## SiO₂ on (001)-oriented Si (structure model 4), Si dangling bond (backed by three Si, a centre of the Pb family) near the interface, at a depth of 1.3 Å in the Si from interface 1
HISS results
remark: one site in one model; shallow levels aren't counted
stable charge state at the Si VBM: 0.00 e
thermodynamically stable charge state for EF at the Si CBM: -1 e